First-principles data

When Ag1 I4 In1 in I-4 is calculated with r²SCAN, the magnetic moment per atom is 0.00 μB/atom.